Mn2TaSe6 (C2/m) was studied in r²SCAN+rVV10, where its magnetization M equals 0.76 μB/atom.
Within LDA against the same mixture relaxed again, monoclinic Cr15N64Zn47Zr2 (Cm) (compare: mixture) is found to have an energy above the competing phase assemblage in the local-density approximation of 22 meV atom⁻¹.
orthorhombic LaO6SbW (P212121) was studied in GGA-PBEsol, where its calculated energy gap equals 3.19 eV.
tetragonal CsGa2Ir4Si2 (P4/mmm) was studied in r²SCAN, where its mass per unit volume equals 10.45 g/cm^3, its energy relative to competing phases equals 180 meV atom⁻¹, its atomisation energy per atom equals 5.28 eV per atom and its electronic DOS g(EF) equals 0.40 per eV per atom.
LiInHfS4 (P4122) was studied in r²SCAN+rVV10, where its formation enthalpy equals -1.40 eV per atom.
Within r²SCAN, Zr3NbAl2 (P-3m1) is found to have a volume of 19.7 Å3/atom.
Within r²SCAN+rVV10, MgIn2Te4 (P-42c) is found to have a shear elastic modulus of 14 GPa and an E of 36 GPa.
Within HSE06+D3, cubic ordered Ba0.75Sr0.25Te (Pm-3m) is found to have a magnetization M of 0.00 μB/atom.
The (010) facet of orthorhombic Ir2O4Tl (Pmmn) was studied in r²SCAN, where its surface formation energy equals 0.18 J/m^2.
RuAsP3 (P1) was studied in r²SCAN+rVV10, where its calculated Eg (direct) equals 1.37 eV.
rhombohedral HfIn3Mn3O12Sb (R3) was studied in r²SCAN+U, where its largest site-resolved magnetic moment equals 4.18 μB, its spontaneous magnetization equals 0.00 T and its magnetic energy difference ΔE = E_other − EFM (lowest-energy other order) equals -11.5 meV per magnetic atom.
hexagonal ordered Sc0.2Al0.8N (P63mc) was studied in r²SCAN, where its mass per unit volume equals 3.42 g/cm^3, its energy relative to competing phases equals 106 meV atom⁻¹ and its atomisation energy per atom equals 5.87 eV per atom.
Ni2AlSi3 (Pn-3m) was studied in r²SCAN, where its shear elastic modulus equals 86 GPa and its E equals 220 GPa.
rhombohedral N9Sc5Zn6 (R-3m) was studied in r²SCAN, where its mass per unit volume equals 5.43 g/cm^3 and its energy relative to competing phases equals 10 meV atom⁻¹.
LuAuO2 (P63/mmc) was studied in r²SCAN, where its shear elastic modulus equals 32 GPa and its E equals 88 GPa.
The (100) facet of orthorhombic AuCu (Pmma) was studied in r²SCAN, where its electron work function equals 4.98 eV.